A B atom (bonded to 3 F, and to N of the surface) of intact adsorbed BF3 on TiN(111), with a full layer of NH in the places of the next N (coverage 1.08 per nm²) was studied in r²SCAN ΔSCF on r²SCAN+rVV10 geometries (remark: its lab check passed, but had no case like this; an idealized termination), where its core-level B 1s binding energy (from the Fermi level, calibrated to one measured line) equals 193.29 eV.
Within r²SCAN ΔSCF on r²SCAN+rVV10 geometries, a B atom (bonded to 3 C, and to O of the surface) of intact adsorbed BMe3 on bare α-Al2O3(0001) (coverage 0.73 per nm²) (remark: its lab check passed, but had no case like this) is found to have a core-level B 1s binding energy (from the vacuum level of the adsorbate-free surface, calibrated to one measured line) of 195.12 eV.